First-principles data

When Gd2Ru4Ge5 in Cmcm is calculated with PBE+U, the lattice parameter a is 11.21 Å, the b lattice parameter is 6.771 Å and the cell length c is 11.22 Å.